Computed values

- near-interfacial V_O in an amorphous Al2O3/InGa3Zn2O8 bilayer, both layers amorphous, layer: amorphous InGa3Zn2O8, distance from interface 1: 2.4 Å, bonded atoms: 2 Ga + 2 Zn: DFT-HSE06 (remark: one site in one model; the glass itself may hold the carrier; includes a wider rearrangement of the stack; not converged with the cell's size; a lower structure may be missing; this method missed its lab check) trap energy ET − EV for the +2/0 transition, with respect to the a-InGa3Zn2O8 valence band 2.63 eV, conduction band minimum of amorphous InGa3Zn2O8 minus the (+2/0) charge transition level 0.23 eV, trap energy ET − EV for the +2/0 transition, with respect to the a-Al2O3 valence band 2.38 eV, conduction band minimum of amorphous Al2O3 minus the (+2/0) charge transition level 3.06 eV
- V_O–2F complex near the interface of a-HfO2 on a-InGa3Zn2O8, 1.0 Å deep in a-HfO2, measured from interface 1: TASK (remark: one site in one model; one charge is only metastable; the glass itself may hold the carrier; the same calculation in HSE06 missed its lab check) trap energy ET − EV for the +2/0 transition, with respect to the a-InGa3Zn2O8 valence band -0.10 eV, trap energy ET − EV for the +1/0 transition, with respect to the a-InGa3Zn2O8 valence band -0.73 eV